Relaxed structures from a DFT study of the reaction SiH2Cl2* → SiH2Cl* + Cl* on Si-terminated TaSi2(10-12) precovered with 9.2 Cl per nm²

They can include metastable forms and reference structures, such as a clean host or a free molecule. Learned potentials proposed many of the starting structures, and made any amorphous part.

A slab (Cl14Si60Ta27), relaxed in rev-vdW-DF2 with the first 45 atoms held:
101
Lattice="14.3049 0 0 -4.6427 10.6756 0 0 0 25" pbc="T T F"
Si 10.787 1.638 6
Si 6.519 2.264 6.038
Si -0.298 5.197 6
Si 9.74 5.822 6.038
Si 2.923 8.755 6
Si -1.344 9.381 6.038
Si 13.721 0.529 6.488
Si 2.636 4.087 6.488
Si 5.857 7.646 6.488
Ta 8.317 0.564 6.88
Si 4.068 1.101 6.86
Ta 11.538 4.123 6.88
Si 7.289 4.66 6.86
Ta 0.454 7.681 6.88
Si 10.509 8.218 6.86
Ta 0.257 3.004 7.31
Ta 3.478 6.563 7.31
Ta 6.698 10.121 7.31
Ta 1.67 0.107 7.74
Ta 4.891 3.665 7.74
Ta 8.112 7.224 7.74
Si 9.069 3.049 7.759
Si -2.015 6.607 7.759
Si 1.205 10.166 7.759
Si 12.182 1.921 8.132
Si 1.098 5.48 8.132
Si 4.319 9.038 8.132
Si 6.761 2.045 8.581
Si 2.493 2.671 8.62
Si 9.981 5.604 8.581
Si 5.714 6.229 8.62
Si -1.103 9.162 8.581
Si 8.935 9.788 8.62
Si 9.695 0.936 9.069
Si -1.389 4.494 9.069
Si 1.831 8.053 9.069
Si 0.042 1.508 9.442
Si 3.263 5.067 9.442
Si 6.483 8.625 9.442
Ta 4.291 0.971 9.461
Ta 7.512 4.53 9.461
Ta 10.733 8.088 9.461
Ta 10.536 3.411 9.891
Ta -0.548 6.97 9.891
Ta 2.672 10.528 9.891
Ta 11.956 0.517 10.276
Si 5.01 3.459 10.311
Si 8.28 7.038 10.296
Ta 4.078 7.63 10.303
Si -2.805 10.595 10.339
Ta 0.867 4.088 10.365
Si 8.178 2.306 10.663
Si 11.384 5.894 10.667
Si 0.277 9.398 10.691
Si 4.942 10.199 11.129
Si 12.806 3.106 11.183
Si 5.869 5.985 11.155
Si 9.174 9.606 11.22
Si 2.683 2.455 11.296
Si 1.658 6.659 11.307
Si 5.676 1.384 11.732
Si 8.947 4.897 11.688
Si -2.182 8.462 11.706
Ta 3.515 4.991 11.948
Ta 0.237 1.39 12.015
Ta 6.775 8.563 12.048
Si 10.415 1.904 12.107
Si -0.837 5.458 12.07
Si 2.416 9.064 12.083
Ta 6.561 3.777 12.318
Ta 9.748 7.36 12.378
Ta 3.351 0.198 12.466
Ta 7.976 0.856 12.795
Ta 11.156 4.447 12.798
Si 12.167 0.312 12.861
Ta 0.027 7.951 12.948
Si 4.433 8.027 12.879
Si 7.373 6.203 12.982
Si 1.272 4.433 13.065
Si 4.221 2.887 13.269
Si -3.717 9.852 13.277
Si 8.851 3.157 13.434
Si -2.276 6.924 13.612
Si 1.011 10.374 13.625
Si 12.501 2.464 13.801
Si 5.324 10.193 13.848
Cl 3.848 6.383 14.117
Cl 0.925 2.471 14.236
Cl 8.131 8.019 14.307
Cl 6.669 5.058 14.694
Si 0.384 5.909 14.684
Cl 3.372 0.172 14.926
Cl 6.771 0.993 15.088
Cl 9.854 4.139 15.094
Cl 1.113 8.768 15.169
Cl 4.051 3.156 15.351
Cl -4.122 9.927 15.357
Cl 12.364 1.856 15.818
Cl -1.307 5.242 15.811
Cl 5.572 9.629 15.861
Cl 1.688 5.86 16.343
